We ran SevenNet-0 (machine-learned potential) on trigonal CdZn5S4Te2 [P3m1] and found that its ΔEf is -0.62 eV/atom.
We ran r2SCAN on Hf2Pt2Se7Te [P3m1] (remark: doubtful: it includes the strain energy of another functional's geometry) and found that its ΔEf is -0.99 eV/atom.